compound; space group; functional; enthalpy of formation [eV per atom]
TiRhCu2; I4/mmm; DFT-PBEsol; -0.40
La6NO5; C2/m; DFT-r2SCAN; -2.84
ordered PbS0.75Se0.25; P2_1/m; DFT-HSE06; -0.57
Ac4Se2TeSH4; C2/m; PET-OMat-S+D3(BJ) (machine-learned potential); -1.48
Lu3Au5; P-62m; optB88-vdW; -0.81
Co5Ge3; P6_3/mcm; PET-OMat-S (machine-learned potential); -0.08
ordered Ta0.75Nb0.25Rh3; Im-3m; MACE-MPA-0 (machine-learned potential); -0.59
Sc10SnSiSe8; P4/m; PET-OMAD-S (machine-learned potential); -1.53